Calculated properties

r²SCAN+rVV10 gives the reaction O-ZnMe* + H2O → O-Zn(OH)* + CH4 (co-reactant's ligand exchange; following O-H* + ZnMe2 → O-ZnMe* + CH4; the grafted Zn is bonded to one O and one OH of the surface) on hydroxylated wurtzite ZnO(0001) with 5.6 bridging OH/nm² (A = 1.08 nm² per surface cell) (remark: the polar slab has an unscreened field) a Zn-O internuclear distance across the new bond in the optimized product structure of 1.94 Å and a H-O internuclear distance across the new bond in the optimized product structure of 0.97 Å.